{"compound": "NaAuSn", "space_group": "Pnma", "system": "r2SCAN structure, axes b < a < c", "method": "r²SCAN + spin-orbit coupling", "ballistic-limit conductance per cross-sectional area, current crossing the (111) plane [×10¹⁵ S/m²]": 0.312}
{"compound": "orthorhombic Al3Pd5", "space_group": "Pbam", "system": "r2SCAN structure, axes c < a < b", "method": "r2SCAN", "ballistic-limit conductance per cross-sectional area, current crossing the (001) plane [×10¹⁵ S/m²]": 0.468, "ballistic-limit conductance per cross-sectional area, current crossing the (100) plane [×10¹⁵ S/m²]": 0.403, "ballistic-limit conductance per cross-sectional area, current crossing the (010) plane [×10¹⁵ S/m²]": 0.424, "ballistic-limit conductance per cross-sectional area, current crossing the (110) plane [×10¹⁵ S/m²]": 0.403, "ballistic-limit conductance per cross-sectional area, current crossing the (101) plane [×10¹⁵ S/m²]": 0.436, "ballistic-limit conductance per cross-sectional area, current crossing the (011) plane [×10¹⁵ S/m²]": 0.470}
{"compound": "Al4Ca", "space_group": "I4/mmm", "method": "PBEsol", "remark": "not checked against measurements", "ballistic-limit conductance per cross-sectional area, current crossing the (001) plane [×10¹⁵ S/m²]": 0.310, "ballistic-limit conductance per cross-sectional area, current crossing the (100) plane [×10¹⁵ S/m²]": 0.486, "ballistic-limit conductance per cross-sectional area, current crossing the (110) plane [×10¹⁵ S/m²]": 0.490, "ballistic-limit conductance per cross-sectional area, current crossing the (101) plane [×10¹⁵ S/m²]": 0.466, "ballistic-limit conductance per cross-sectional area, current crossing the (111) plane [×10¹⁵ S/m²]": 0.481, "orientation-averaged ballistic conductance per unit area [×10¹⁵ S/m²]": 0.436}
{"compound": "rhombohedral Be17Ta2", "space_group": "R-3m", "system": "r2SCAN structure", "method": "r²SCAN + spin-orbit coupling", "ballistic-limit conductance per cross-sectional area, current crossing the (0001) plane [×10¹⁵ S/m²]": 0.498, "ballistic-limit conductance per cross-sectional area, current crossing the (10-10) plane [×10¹⁵ S/m²]": 0.463, "ballistic-limit conductance per cross-sectional area, current crossing the (11-20) plane [×10¹⁵ S/m²]": 0.459, "ballistic-limit conductance per cross-sectional area, current crossing the (10-11) plane [×10¹⁵ S/m²]": 0.476}
{"compound": "Pt3Sb", "space_group": "I4/mmm", "system": "r2SCAN structure", "method": "PBEsol", "ballistic-limit conductance per cross-sectional area, current crossing the (001) plane [×10¹⁵ S/m²]": 0.0597, "ballistic-limit conductance per cross-sectional area, current crossing the (100) plane [×10¹⁵ S/m²]": 0.166, "ballistic-limit conductance per cross-sectional area, current crossing the (110) plane [×10¹⁵ S/m²]": 0.167, "ballistic-limit conductance per cross-sectional area, current crossing the (101) plane [×10¹⁵ S/m²]": 0.163, "ballistic-limit conductance per cross-sectional area, current crossing the (111) plane [×10¹⁵ S/m²]": 0.166}
{"compound": "Ta5B6", "space_group": "Cmmm", "system": "r2SCAN structure, axes a < c < b", "method": "LAK", "ballistic-limit conductance per cross-sectional area, current crossing the (001) plane [×10¹⁵ S/m²]": 0.563, "ballistic-limit conductance per cross-sectional area, current crossing the (100) plane [×10¹⁵ S/m²]": 0.603, "ballistic-limit conductance per cross-sectional area, current crossing the (010) plane [×10¹⁵ S/m²]": 0.547, "ballistic-limit conductance per cross-sectional area, current crossing the (110) plane [×10¹⁵ S/m²]": 0.605, "ballistic-limit conductance per cross-sectional area, current crossing the (101) plane [×10¹⁵ S/m²]": 0.573, "ballistic-limit conductance per cross-sectional area, current crossing the (011) plane [×10¹⁵ S/m²]": 0.563}
{"compound": "orthorhombic LaPt", "space_group": "Cmcm", "system": "r2SCAN structure, axes a < c < b", "method": "LAK", "ballistic-limit conductance per cross-sectional area, current crossing the (001) plane [×10¹⁵ S/m²]": 0.793, "ballistic-limit conductance per cross-sectional area, current crossing the (100) plane [×10¹⁵ S/m²]": 0.631, "ballistic-limit conductance per cross-sectional area, current crossing the (010) plane [×10¹⁵ S/m²]": 0.548, "ballistic-limit conductance per cross-sectional area, current crossing the (110) plane [×10¹⁵ S/m²]": 0.640, "ballistic-limit conductance per cross-sectional area, current crossing the (101) plane [×10¹⁵ S/m²]": 0.746, "ballistic-limit conductance per cross-sectional area, current crossing the (011) plane [×10¹⁵ S/m²]": 0.759}
{"compound": "orthorhombic Ba2Cu3P4", "space_group": "Ibam", "system": "r2SCAN structure, axes c < a < b", "method": "r2SCAN", "ballistic-limit conductance per cross-sectional area, current crossing the (001) plane [×10¹⁵ S/m²]": 0.252, "ballistic-limit conductance per cross-sectional area, current crossing the (100) plane [×10¹⁵ S/m²]": 0.275, "ballistic-limit conductance per cross-sectional area, current crossing the (010) plane [×10¹⁵ S/m²]": 0.217, "ballistic-limit conductance per cross-sectional area, current crossing the (110) plane [×10¹⁵ S/m²]": 0.266, "ballistic-limit conductance per cross-sectional area, current crossing the (101) plane [×10¹⁵ S/m²]": 0.277, "ballistic-limit conductance per cross-sectional area, current crossing the (011) plane [×10¹⁵ S/m²]": 0.239}
{"compound": "tetragonal CuSe2Tl", "space_group": "I-42d", "system": "r2SCAN structure", "method": "PBEsol", "remark": "its Fermi surface is small, so slight doping could change this greatly; it has a gap, or nearly one, in some functional, so may be no metal", "ballistic-limit conductance per cross-sectional area, current crossing the (001) plane [×10¹⁵ S/m²]": 0.0178, "ballistic-limit conductance per cross-sectional area, current crossing the (100) plane [×10¹⁵ S/m²]": 0.0186, "ballistic-limit conductance per cross-sectional area, current crossing the (110) plane [×10¹⁵ S/m²]": 0.0187, "ballistic-limit conductance per cross-sectional area, current crossing the (101) plane [×10¹⁵ S/m²]": 0.0190, "ballistic-limit conductance per cross-sectional area, current crossing the (111) plane [×10¹⁵ S/m²]": 0.0190}
{"compound": "orthorhombic B2CoTa", "space_group": "Pnma", "system": "r2SCAN structure, axes b < a < c", "method": "HSE06", "ballistic-limit conductance per cross-sectional area, current crossing the (001) plane [×10¹⁵ S/m²]": 0.241, "ballistic-limit conductance per cross-sectional area, current crossing the (100) plane [×10¹⁵ S/m²]": 0.146, "ballistic-limit conductance per cross-sectional area, current crossing the (010) plane [×10¹⁵ S/m²]": 0.203, "ballistic-limit conductance per cross-sectional area, current crossing the (110) plane [×10¹⁵ S/m²]": 0.198, "ballistic-limit conductance per cross-sectional area, current crossing the (101) plane [×10¹⁵ S/m²]": 0.195, "ballistic-limit conductance per cross-sectional area, current crossing the (011) plane [×10¹⁵ S/m²]": 0.213}
{"compound": "cubic In2IrLi", "space_group": "Fm-3m", "system": "r2SCAN structure", "method": "r²SCAN + spin-orbit coupling", "ballistic-limit conductance per cross-sectional area, current crossing the (001) plane [×10¹⁵ S/m²]": 0.735, "ballistic-limit conductance per cross-sectional area, current crossing the (110) plane [×10¹⁵ S/m²]": 0.730, "ballistic-limit conductance per cross-sectional area, current crossing the (111) plane [×10¹⁵ S/m²]": 0.746}
{"compound": "D019 Ni3Sn", "system": "r2SCAN structure", "method": "r2SCAN", "ballistic-limit conductance per cross-sectional area, current crossing the (0001) plane [×10¹⁵ S/m²]": 0.836, "ballistic-limit conductance per cross-sectional area, current crossing the (10-10) plane [×10¹⁵ S/m²]": 0.440, "ballistic-limit conductance per cross-sectional area, current crossing the (11-20) plane [×10¹⁵ S/m²]": 0.460, "ballistic-limit conductance per cross-sectional area, current crossing the (10-11) plane [×10¹⁵ S/m²]": 0.676}
{"compound": "ScCuSi", "space_group": "P-62m", "system": "r2SCAN structure", "method": "LAK", "ballistic-limit conductance per cross-sectional area, current crossing the (0001) plane [×10¹⁵ S/m²]": 0.224, "ballistic-limit conductance per cross-sectional area, current crossing the (10-10) plane [×10¹⁵ S/m²]": 0.134, "ballistic-limit conductance per cross-sectional area, current crossing the (11-20) plane [×10¹⁵ S/m²]": 0.130, "ballistic-limit conductance per cross-sectional area, current crossing the (10-11) plane [×10¹⁵ S/m²]": 0.202}
{"compound": "orthorhombic HfOsSi", "space_group": "Ima2", "system": "r2SCAN structure, axes c < a < b", "method": "r2SCAN", "ballistic-limit conductance per cross-sectional area, current crossing the (001) plane [×10¹⁵ S/m²]": 0.154, "ballistic-limit conductance per cross-sectional area, current crossing the (100) plane [×10¹⁵ S/m²]": 0.326, "ballistic-limit conductance per cross-sectional area, current crossing the (010) plane [×10¹⁵ S/m²]": 0.116, "ballistic-limit conductance per cross-sectional area, current crossing the (110) plane [×10¹⁵ S/m²]": 0.297, "ballistic-limit conductance per cross-sectional area, current crossing the (101) plane [×10¹⁵ S/m²]": 0.258, "ballistic-limit conductance per cross-sectional area, current crossing the (011) plane [×10¹⁵ S/m²]": 0.154}
{"compound": "orthorhombic B2Mo2Os", "space_group": "Pnnm", "system": "r2SCAN structure, axes c < a < b", "method": "r²SCAN + spin-orbit coupling", "ballistic-limit conductance per cross-sectional area, current crossing the (111) plane [×10¹⁵ S/m²]": 0.623}
{"compound": "hexagonal barium zirconium selenide", "space_group": "P6_3/mmc", "system": "r2SCAN structure", "method": "LAK", "remark": "without dispersion, so weakly bound layers or chains may lie too far apart; its Fermi surface is small, so slight doping could change this greatly; it has a gap, or nearly one, in some functional, so may be no metal", "ballistic-limit conductance per cross-sectional area, current crossing the (0001) plane [×10¹⁵ S/m²]": 0.00179, "ballistic-limit conductance per cross-sectional area, current crossing the (10-10) plane [×10¹⁵ S/m²]": 0.00271, "ballistic-limit conductance per cross-sectional area, current crossing the (11-20) plane [×10¹⁵ S/m²]": 0.00272, "ballistic-limit conductance per cross-sectional area, current crossing the (10-11) plane [×10¹⁵ S/m²]": 0.00228}